DFT results

Cs2LiMo3F12 in R-3m
functional: r2SCAN+U
effective mass of electrons: 1.20 m_e

cubic Ga2Nb4C in #227
functional: r²SCAN
reflectivity at 450 nm: 51 %
reflectivity at 550 nm: 51 %
reflectivity at 633 nm: 57 %
reflectivity at 650 nm: 57 %

orthorhombic NaOH·H2O in #61
functional: r2SCAN+rVV10
2p orbital population per O atom (occupied states): 5.1
occupied O 2p band center relative to the valence band maximum: -2.16 eV
1s orbital population per H atom (occupied states): 0.4
occupied H 1s band center relative to the valence band maximum: -5.67 eV

TaPd6Ag in P4/mmm
functional: r²SCAN
volume: 15.3 A^3/atom

Ag6TeSe2 in C2/c
functional: r²SCAN
ΔE_f: -0.08 eV/atom

La3CeO6 in R-3
functional: r2SCAN+U
band-gap shift per unit pressure: -15.0 meV/GPa
calculated ∂E_g/∂(ln V): 1.78 eV
calculated direct band gap deformation potential ∂E_g,dir/∂ln V: 1.67 eV
volume dependence of the magnetic moment, ∂ln m/∂ln V: 0.05
modulus of hydrostatic compression: 119 GPa

tetragonal Ga2PdIrBa in #129
functional: r²SCAN
absolute value of eQV_zz/h at the palladium nucleus: 160 MHz
highest pure quadrupole resonance frequency of palladium: 48.0 MHz

rhombohedral MoNa2Br6 in #148
functional: r2SCAN+U+rVV10
formation energy relative to the convex hull: 49 meV/atom
D_calc: 4.00 g/cc

NaCoFeF6 in P-31c
functional: r2SCAN+U
mean Bader effective charge Q_B of Na: 0.92 e
mean Bader effective charge Q_B of Co: 1.55 e
mean Bader effective charge Q_B of Fe: 2.14 e
mean Bader effective charge Q_B of F: -0.77 e

monoclinic SrLiCsCl4 in #11
functional: r2SCAN+rVV10
hole eff. mass (b direction): 0.64 m_e
hole band mass in a direction inclined at 2° to [100]: 9.6 m_e
m_h at 2° to the (001) plane normal: 38 m_e

Bi2MnTe4 in C2/m
functional: r2SCAN+rVV10
formation energy relative to the convex hull: 25 meV/atom
cohesive energy E_c: 2.98 eV/atom
D_calc: 7.25 g/cc
E_form (SOC): -0.272 eV/atom

monoclinic SnNiAs in #14
functional: r²SCAN
reflectivity at 450 nm: 59 %
reflectivity at 550 nm: 57 %
reflectivity at 633 nm: 60 %
reflectivity at 650 nm: 59 %

monoclinic Bi2MoO10Te2 in #15
functional: r2SCAN+rVV10
effective mass of electrons in the layer plane: 1.3 m_e
n-type DOS effective mass: 3.0 m_e
effective density of states for electrons at T = 300 K: 1.3e+20 cm^-3
energy separation to the next conduction band: 0.15 eV
hole effective mass: 2.2 m_e
in-plane hole mass: 2.5 m_e

tetragonal NiEuSrO2Br2 in #107
functional: r2SCAN+U
largest local spin moment inside an integration sphere: 6.68 μB

Na5CuF8 in Cmmm
functional: r²SCAN
n-type DOS effective mass: 12 m_e
effective density of states for electrons at T = 300 K: 1e+21 cm^-3
E(next same-spin CB) − E(lowest CB): 0.11 eV
separation between E_c↑ and E_c↓: 4.81 eV
density-of-states mass m_d* for holes: 15 m_e
300 K effective density of valence-band states N_V: 1.4e+21 cm^-3

Y6Ag5 in Immm
functional: r²SCAN
width of the hyperbolic frequency range: 0.00 eV
interband ε_2 averaged over 800–2500 nm: 36